DFT-r2SCAN gives trigonal NaLiNb$_{2}$O$_{4}$ (P$\bar{3}$m1) (at 600 K) a 3rd-order/2nd-order force ratio in percent for thermal displacements with classical statistics of 17, a Γ$_{4ph}$ as a percentage of Γ$_{total}$ for heat-carrying phonons of 18 and a percentage of κ$_{lat}$ carried by phonon coherences of 4. r²SCAN + SOC predicts that electrons in the conduction band of triclinic Ca$_{2}$CrN$_{3}$ (P$\bar{1}$) (remark: The undoped crystal's own electrons and holes change the coefficient by 10 μV/K or more up to 10¹⁹ per cm³ at 900 K, and the second set's often at heavier doping and lower temperature too. Those values hang on the gap, and on giving electrons and holes the same relaxation time. r2SCAN usually makes a gap too narrow. HSE06 gives these bands a gap of 2.04 eV) has a Seebeck coefficient S at T = 600 K and doping concentration 1e+18 cm⁻³ of -720 uV/K, a Seebeck coefficient S at T = 600 K and doping concentration 1e+19 cm⁻³ of -523 uV/K, a Seebeck coefficient S at T = 600 K and doping concentration 1e+20 cm⁻³ of -326 uV/K and a Seebeck coefficient S at T = 600 K and doping concentration 1e+21 cm⁻³ of -140 uV/K.